First-principles data

With DD-RSH-CAM, we obtain for Nb on Zn's site in ZnTe [F-43m] (remark: a charge may not be stable; a further charge may be stable) a lower end of the stable charge-state range of -3 e.
With DD-RSH-CAM, we obtain for a Zn_Mo center in 2H-MoS2 [P63/mmc] (remark: a further charge may be stable; a charge may not be stable) a lower end of the stable charge-state range of -2 e.
With r²SCAN with HSE06 band edges, we obtain for an Ag_i center in YAG (Y3Al5O12) (remark: a lower state may be missing; the guest may have taken a host atom's site; a further charge may be stable) a lower end of the stable charge-state range of -1 e.
Calculations on a Ru_Al center in ordered In0.5Al0.5P [P-4m2] with DD-RSH-CAM (remark: a charge may not be stable) yield a lower end of the stable charge-state range of -2 e.
With r²SCAN+rVV10 with HSE06 band edges, we obtain for Re on Zn's site in MgZnSe2 [P-4m2] (an ordered alloy) (remark: a further charge may be stable) a lower end of the stable charge-state range of -1 e.
With r²SCAN with HSE06 band edges, we obtain for a Pd_Si center in Si2CN4 [Aea2] (remark: a charge may not be stable; the carriers may be the host's own; a further charge may be stable) a lower end of the stable charge-state range of -4 e.
With DFT-HSE06, we obtain for Ni on Al's site in GaAlSb2 [P-4m2] (an ordered alloy) (remark: a charge may not be stable; this method missed its lab check) a lower end of the stable charge-state range of -2 e.
With DD-RSH-CAM, we obtain for an Ir_Si center in HfSiO4 [I41/amd] (remark: a further charge may be stable) a lower end of the stable charge-state range of -5 e.
With DFT-HSE06, we obtain for a Zn_i center in hexagonal La2O3 [P-3m1] (remark: a lower state may be missing; a further charge may be stable; this method missed its lab check) a lower end of the stable charge-state range of -4 e.
With r²SCAN+rVV10 with HSE06 band edges, we obtain for a B_Se center in orthorhombic Sb2Se3 [Pnma] (Wyckoff position 4c, coordinated by 5 Sb at an average distance of 3.00 Å) a lower end of the stable charge-state range of -3 e.
Calculations on a Ta_i center in rhombohedral Bi2Te3 [R-3m] with r²SCAN+rVV10 with HSE06 band edges (remark: a lower state may be missing; a further charge may be stable; this method missed its lab check) yield a lower end of the stable charge-state range of 0.00 e.
With DD-RSH-CAM, we obtain for a Br_F center in rutile MgF2 (remark: a further charge may be stable) a lower end of the stable charge-state range of 0.00 e.
Calculations on interstitial Au in CaF2 [Fm-3m] with r²SCAN with HSE06 band edges (remark: a lower state may be missing; the guest may have taken a host atom's site; a further charge may be stable) yield a lower end of the stable charge-state range of -1 e.
Calculations on a Nb_Sr center in cubic SrTiO3 [Pm-3m] with r²SCAN with HSE06 band edges (remark: a lower state may be missing; a further charge may be stable) yield a lower end of the stable charge-state range of 1 e.
Calculations on a Ta_i center in ordered Hf0.5Zr0.5O2 [P-1] (ordered alloy) with r²SCAN with HSE06 band edges (remark: a lower state may be missing) yield a lower end of the stable charge-state range of -1 e.
Calculations on an Ir_Ti center in tetragonal PbTiO3 [P4mm] with DD-RSH-CAM (remark: a lower state may be missing) yield a lower end of the stable charge-state range of -3 e.
With r²SCAN with HSE06 band edges, we obtain for a Rh_B center in cubic BP (remark: a charge may not be stable) a lower end of the stable charge-state range of -1 e.
Calculations on an Al_i center in α-GeTe [R3m] with DD-RSH-CAM (remark: a lower state may be missing; the guest may have taken a host atom's site; this method missed its lab check) yield a lower end of the stable charge-state range of -1 e.
With DFT-HSE06, we obtain for Mo on Si's site in Si2ON2 [Cmc21] (remark: a further charge may be stable) a lower end of the stable charge-state range of -4 e.
Calculations on Ir on Hf's site in HfO2 [Pca21] with DFT-HSE06 yield a lower end of the stable charge-state range of -5 e.
With DFT-HSE06, we obtain for Li on Al's site in InAl7N8 [Cm] (an ordered alloy, on the 2a site with 4 N neighbours at a mean 1.91 Å) (remark: a lower state may be missing; a further charge may be stable) a lower end of the stable charge-state range of -2 e.